Simulation summary

Ba11Cd6Sb12 (space group C2/m) was studied in r2SCAN+rVV10, where its b-axis hole effective mass equals 0.14 m_e, its hole effective mass at 19 degrees from the direction perpendicular to the ab plane equals 0.66 m_e and its mh at 19° to [100] equals 1.4 m_e.
Within HSE06 hybrid DFT, Na2NpMoO6 (space group P21/c) is found to have a theoretical Eg of 1.71 eV.
Within r2SCAN+rVV10, C2H5N2Cl (space group No. 36) is found to have a DOS effective mass md* of the conduction band of 4.9 m_e, an effective conduction band density of states (300 K) of 2.7e+20 cm⁻³, an energy separation to the next conduction band of 0.00 eV, a hole eff. mass of 7.4 m_e, a hole density-of-states effective mass of 16 m_e and a valence-band effective DOS at 300 K of 1.6e+21 cm⁻³.
Within r2SCAN+rVV10, CaLa2P (space group No. 166) is found to have a number of electrons outside the atoms per formula unit of 0.13.